| Crystal | System | Method | Remark | Reactive adsorption energy from the gas (negative if exothermic) [eV] |
|---|---|---|---|---|
| BCl₃/Si(100)-p(2×2), clean surface with buckled dimers | coverage 0.85 per nm², reacted: split into BCl2 (on Si) and Cl (on Si), 1 B-Cl bond opened | HSE06-D3//r2SCAN+rVV10 | the same calculation in r2SCAN+rVV10 missed its lab check; other products may be lower | -2.45 |
| AlMe3 adsorbed on bare Ta(110) | coverage 0.81 per nm², reacted: split into AlC2H5 (on Ta), H (on Ta) and CH3 (on Ta), 1 Al-C and 1 C-H bonds opened | rev-vdW-DF2 | the same calculation in r2SCAN+rVV10 missed its lab check; counts from the monomer, though the vapour can be largely dimers; other products may be lower | -3.27 |
| ZnCl₂ on the bare copper (111) surface | coverage 1.14 per nm², reacted: split into ZnCl (on Cu) and Cl (on Cu), 1 Zn-Cl bond opened | vdW-DF2 | the same calculation in r2SCAN+rVV10 missed its lab check; other products may be lower | -1.05 |
| hexafluorobutadiene adsorbed on hydroxylated monoclinic HfO2(-111), with 2.3 terminal OH, 2.3 bridging OH and 2.3 H2O per nm² | coverage 0.76 per nm², reacted: split into F (on Hf) and C4F5 (on O), 1 C-F bond opened | r2SCAN+rVV10 | not checked against measurements; other products may be lower | -2.47 |
| tBuCOOH adsorbed on dried amorphous SiO2, with strained, exposed Si and 1.4 free OH per nm² | coverage 0.69 per nm², reacted: split into C5H9O2 (on Si) and H (on O), 1 O-H bond opened | r2SCAN+rVV10 | this method missed its lab check; one small patch, and a learned potential made the glass; the surface is metastable, as it has a lower form; other products may be lower | -3.06 |
| acetylacetone (enol) adsorbed on hydroxylated wurtzite ZnO(0001), with 5.6 bridging OH per nm² | coverage 0.92 per nm², reacted: split into C5H7O2 (on Zn) and H (on O), 1 O-H bond opened | RPBE-D3//r2SCAN+rVV10 | not checked against measurements; the slab has an unscreened polarization field; other products may be lower | -1.92 |
| Si₂H₆ adsorbate on a clean TiO₂(101) substrate (anatase phase) | coverage 0.86 per nm², reacted: split into SiH2 (on O) and SiH4 (unbound), 1 Si-H and 1 Si-Si bonds opened and 1 Si-H bond formed | r2SCAN+rVV10 | not checked against measurements; electrons probably enter the slab's conduction band, so it's sensitive to the cell and method; other products may be lower | -1.70 |
| amorphous Al₂O₃ with 7.2 F per nm², with adsorbed MoF₆ | coverage 0.90 per nm², reacted: MoOF6 (with O from the surface, on Al) | HSE06-D3//r2SCAN+rVV10 | not checked against measurements; one small patch, and a learned potential made the glass; the surface is metastable, as it has a lower form; other products may be lower | -2.53 |